Simulation summary

orthorhombic ordered Cd$_{0.2}$Hg$_{0.8}$Se$_{0.6}$S$_{0.2}$Te$_{0.2}$ (#20), +2% (010) biaxial strain, out-of-plane dimension fixed by r²SCAN => E$_{strained}$ − E$_{unstrained}$ 7.398 meV/atom, mean in-plane stress σ$_∥$ (positive = tensile) 1.902 GPa